VCs₃Te₄ in Pnma; r²SCAN+rVV10; bulk elastic modulus: 14 GPa
Zn₂Mo in P6₃/mmc; linear response in r²SCAN; electron-phonon coupling constant: 0.54